Simulation summary

compound, space group, case, functional, remark, highest zone-center phonon frequency [cm⁻¹]
Al2SiS, I-42d, -2% uniaxial strain along [100], r²SCAN, without LO-TO splitting, 481